DFT results

[vdW-DF2] (001)-oriented IrPd8 surface (space group I4/mmm), 3.9 Å thick: work function = 5.51 eV
[DFT-PBEsol] (10-10)-oriented AcOH surface (space group R-3m), 4.8 Å thick: distance between the film's outermost nuclei = 3.708 Å, shortest distance between two atoms = 2.124 Å
[DFT-PBEsol] Mg2HfZr3In2 (space group Fmmm): bulk modulus = 90 GPa
[DFT-PBEsol] K2Cu2GeS4 (space group P2/c), Ca_K (site 2 of 2), site fraction 1/8: substitution energy = -0.18 eV